First-principles data

1. ZrHfO4 in Pc, monoclinic, Hf-site Ge, alloy with ordered site occupancies, energetically preferred defect structure taken separately for each charge: r2SCAN (remark: not checked against measurements) P_min (q = 0), lowest principal value of the elastic dipole tensor P_ij (P > 0 for expansion) -7.4 eV, median of the three elastic dipole tensor eigenvalues for the defect with charge 0 (positive when the crystal tends to expand) -3.5 eV, elastic dipole tensor, max. principal value (q = 0, > 0 for expansion) 6.5 eV
2. bixbyite In2O3, In-site Na, most favourable atomic arrangement for each defect charge: HSE06 (remark: not checked against measurements) lowest of the three principal elastic dipole components, charge -2, Fermi level pinned to the VBM (positive = lattice dilation) 6.0 eV, P_2 (principal elastic dipole components ordered P_1 ≤ P_2 ≤ P_3, positive = expansive), q = -2, E_F = E_VBM 6.0 eV, maximum eigenvalue of the elastic dipole tensor P_ij for q = -2 and E_F = E_VBM (positive = expansive) 6.9 eV
3. monoclinic HfO2 in P21/c, N on O's site next to a vacancy of O, in its lowest form at each charge: r2SCAN (remark: not checked against measurements) lowest of the three principal elastic dipole components, charge -1, Fermi level pinned to the VBM (positive = lattice dilation) -1.5 eV, P_2 (principal elastic dipole components ordered P_1 ≤ P_2 ≤ P_3, positive = expansive), q = -1, E_F = E_VBM -0.4 eV, maximum eigenvalue of the elastic dipole tensor P_ij for q = -1 and E_F = E_VBM (positive = expansive) 4.8 eV
4. 4H-SiC, Si-site Pd, most favourable atomic arrangement for each defect charge: HSE06 (remark: not checked against measurements) lowest of the three principal elastic dipole components, charge +1, Fermi level pinned to the VBM (positive = lattice dilation) 6.2 eV, P_2 (principal elastic dipole components ordered P_1 ≤ P_2 ≤ P_3, positive = expansive), q = +1, E_F = E_VBM 6.2 eV, maximum eigenvalue of the elastic dipole tensor P_ij for q = +1 and E_F = E_VBM (positive = expansive) 11.1 eV
5. 2H-AlN, complex formed by Al-site Y and interstitial H, most favourable atomic arrangement for each defect charge: r2SCAN (remark: not checked against measurements) lowest of the three principal elastic dipole components, charge +1, Fermi level pinned to the VBM (positive = lattice dilation) 16.9 eV, P_2 (principal elastic dipole components ordered P_1 ≤ P_2 ≤ P_3, positive = expansive), q = +1, E_F = E_VBM 17.6 eV, maximum eigenvalue of the elastic dipole tensor P_ij for q = +1 and E_F = E_VBM (positive = expansive) 21.5 eV
6. ZnGaInO4 in P2/m, monoclinic, complex formed by Zn-site Li and an O monovacancy, cation-ordered cell, minimum-energy defect configuration for every charge state: r2SCAN (remark: not checked against measurements) lowest of the three principal elastic dipole components, charge +1, Fermi level pinned to the VBM (positive = lattice dilation) -3.1 eV, P_2 (principal elastic dipole components ordered P_1 ≤ P_2 ≤ P_3, positive = expansive), q = +1, E_F = E_VBM -0.4 eV, maximum eigenvalue of the elastic dipole tensor P_ij for q = +1 and E_F = E_VBM (positive = expansive) 0.7 eV
7. cubic Y2O3 in Ia-3, N on O's site next to interstitial H, in its lowest form at each charge: DD-r²SCAN (remark: the pair may not be bound; not checked against measurements) lowest of the three principal elastic dipole components, charge -2, Fermi level pinned to the VBM (positive = lattice dilation) 5.6 eV, P_2 (principal elastic dipole components ordered P_1 ≤ P_2 ≤ P_3, positive = expansive), q = -2, E_F = E_VBM 8.4 eV, maximum eigenvalue of the elastic dipole tensor P_ij for q = -2 and E_F = E_VBM (positive = expansive) 10.5 eV
8. diamond cubic Si in Fd-3m, cubic, interstitial Hf, most favourable atomic arrangement for each defect charge: HSE06 (remark: the spin is unsure) P_min (q = 0), lowest principal value of the elastic dipole tensor P_ij (P > 0 for expansion) 6.7 eV, median of the three elastic dipole tensor eigenvalues for the defect with charge 0 (positive when the crystal tends to expand) 7.0 eV, elastic dipole tensor, max. principal value (q = 0, > 0 for expansion) 7.0 eV
9. sapphire (Al2O3), complex formed by O-site Cl and a native O interstitial, most favourable atomic arrangement for each defect charge: r2SCAN (remark: not checked against measurements) lowest of the three principal elastic dipole components, charge -1, Fermi level pinned to the VBM (positive = lattice dilation) 20.6 eV, P_2 (principal elastic dipole components ordered P_1 ≤ P_2 ≤ P_3, positive = expansive), q = -1, E_F = E_VBM 38.7 eV, maximum eigenvalue of the elastic dipole tensor P_ij for q = -1 and E_F = E_VBM (positive = expansive) 46.3 eV
10. beta-Ga2O3 in C2/m, monoclinic, complex formed by O-site C and an O monovacancy, most favourable atomic arrangement for each defect charge: r2SCAN (remark: not checked against measurements) P_min (q = 0), lowest principal value of the elastic dipole tensor P_ij (P > 0 for expansion) 9.8 eV, median of the three elastic dipole tensor eigenvalues for the defect with charge 0 (positive when the crystal tends to expand) 9.8 eV, elastic dipole tensor, max. principal value (q = 0, > 0 for expansion) 13.2 eV
11. sinoite (Si2N2O), Si-site Ni, most favourable atomic arrangement for each defect charge: r2SCAN (remark: the supercell may bias an open shell's anisotropy; not checked against measurements) lowest of the three principal elastic dipole components, charge -1, Fermi level pinned to the VBM (positive = lattice dilation) 5.3 eV, P_2 (principal elastic dipole components ordered P_1 ≤ P_2 ≤ P_3, positive = expansive), q = -1, E_F = E_VBM 8.3 eV, maximum eigenvalue of the elastic dipole tensor P_ij for q = -1 and E_F = E_VBM (positive = expansive) 11.4 eV
12. zinc blende SiGe in F-43m, cubic, complex formed by Ge-site B and a Si monovacancy, alloy with ordered site occupancies, energetically preferred defect structure taken separately for each charge: DD-r²SCAN (remark: not checked against measurements) lowest of the three principal elastic dipole components, charge +1, Fermi level pinned to the VBM (positive = lattice dilation) -14.9 eV, P_2 (principal elastic dipole components ordered P_1 ≤ P_2 ≤ P_3, positive = expansive), q = +1, E_F = E_VBM -14.9 eV, maximum eigenvalue of the elastic dipole tensor P_ij for q = +1 and E_F = E_VBM (positive = expansive) -0.5 eV
13. α-GaN, Ga-site Cu, most favourable atomic arrangement for each defect charge: HSE06 (remark: not checked against measurements) lowest of the three principal elastic dipole components, charge +1, Fermi level pinned to the VBM (positive = lattice dilation) -0.5 eV, P_2 (principal elastic dipole components ordered P_1 ≤ P_2 ≤ P_3, positive = expansive), q = +1, E_F = E_VBM 1.7 eV, maximum eigenvalue of the elastic dipole tensor P_ij for q = +1 and E_F = E_VBM (positive = expansive) 1.7 eV
14. B20 CoSi, Si-site S: r2SCAN (remark: not checked against measurements) lowest eigenvalue of the elastic dipole tensor (positive for lattice expansion) -0.6 eV, intermediate eigenvalue of the elastic dipole tensor (positive for lattice expansion) 2.4 eV, P_1 (elastic dipole principal values ordered P_1 ≥ P_2 ≥ P_3, positive for dilatation of the crystal) 2.4 eV
15. m-ZrO2, complex formed by Zr-site Ta and a Zr monovacancy, most stable configuration on the diffusion path: r2SCAN (remark: a rival form or path lies close; not checked against measurements) lowest of the three principal elastic dipole components, charge -3, Fermi level pinned to the VBM (positive = lattice dilation) -2.5 eV, P_2 (principal elastic dipole components ordered P_1 ≤ P_2 ≤ P_3, positive = expansive), q = -3, E_F = E_VBM -0.8 eV, maximum eigenvalue of the elastic dipole tensor P_ij for q = -3 and E_F = E_VBM (positive = expansive) 12.1 eV
16. MnP-type NiSi in Pnma, Cr on Ni's site: RPBE (remark: not checked against measurements) lowest eigenvalue of the elastic dipole tensor (positive for lattice expansion) -0.5 eV, intermediate eigenvalue of the elastic dipole tensor (positive for lattice expansion) 2.1 eV, P_1 (elastic dipole principal values ordered P_1 ≥ P_2 ≥ P_3, positive for dilatation of the crystal) 5.5 eV
17. fcc Ir in Fm-3m, Au on Ir's site next to a vacancy of Ir, in the lowest form on its migration path: PBEsol (remark: this method missed its lab check) lowest eigenvalue of the elastic dipole tensor (positive for lattice expansion) -7.3 eV, intermediate eigenvalue of the elastic dipole tensor (positive for lattice expansion) -6.1 eV, P_1 (elastic dipole principal values ordered P_1 ≥ P_2 ≥ P_3, positive for dilatation of the crystal) -5.4 eV
18. β-Si3N4, Si-site Rh, most favourable atomic arrangement for each defect charge: HSE06 (remark: the supercell may bias an open shell's anisotropy; not checked against measurements) lowest of the three principal elastic dipole components, charge -1, Fermi level pinned to the VBM (positive = lattice dilation) 3.3 eV, P_2 (principal elastic dipole components ordered P_1 ≤ P_2 ≤ P_3, positive = expansive), q = -1, E_F = E_VBM 17.7 eV, maximum eigenvalue of the elastic dipole tensor P_ij for q = -1 and E_F = E_VBM (positive = expansive) 20.6 eV
19. hexagonal GeO2, oxygen divacancy, most favourable atomic arrangement for each defect charge: HSE06 (remark: not checked against measurements) P_min (q = 0), lowest principal value of the elastic dipole tensor P_ij (P > 0 for expansion) -10.5 eV, median of the three elastic dipole tensor eigenvalues for the defect with charge 0 (positive when the crystal tends to expand) -2.9 eV, elastic dipole tensor, max. principal value (q = 0, > 0 for expansion) -0.9 eV